Calculated properties

Q: What does hybrid DFT (HSE06) give for AuInZrS3 (Cmcm, no. 63)?
A: The computed direct gap Eg^dir is 0.86 eV, the computed fundamental gap including spin–orbit effects is 0.57 eV and the computed lowest direct bandgap including spin-orbit interaction is 0.81 eV.

Q: What does hybrid DFT (HSE06) give for Ag4RhF7 (C2/m, no. 12)?
A: The computed direct gap Eg^dir is 2.07 eV and the computed fundamental gap including spin–orbit effects is 1.93 eV.

Task: estimate the r2SCAN+rVV10 result for CsSrSmBr6 (P-31c, no. 163) (remark: 4f levels left out).
Answer: computed direct gap Eg^dir 5.05 eV

Q: What does hybrid DFT (HSE06) give for K2LiRhCl6 (P-3m1)?
A: The computed direct gap Eg^dir is 3.34 eV and the computed fundamental gap including spin–orbit effects is 3.28 eV.

Q: What does hybrid DFT (HSE06) give for Ag2TaNbO6 (P4/mmm)?
A: The computed direct gap Eg^dir is 3.05 eV, the computed fundamental gap including spin–orbit effects is 2.77 eV and the computed lowest direct bandgap including spin-orbit interaction is 2.95 eV.

Q: What does hybrid DFT (HSE06) give for Pb2UO2(TeO3)3 (P21/c, no. 14)?
A: The computed direct gap Eg^dir is 3.43 eV and the computed fundamental gap including spin–orbit effects is 3.23 eV.

Task: estimate the r2SCAN+rVV10 result for BaSnP2 (I-42d).
Answer: computed direct gap Eg^dir 1.34 eV and computed fundamental gap including spin–orbit effects 1.07 eV

Q: What does hybrid DFT (HSE06) give for SrB4S7 (Pmn21, no. 31)?
A: The computed direct gap Eg^dir is 3.87 eV and the computed fundamental gap including spin–orbit effects is 3.87 eV.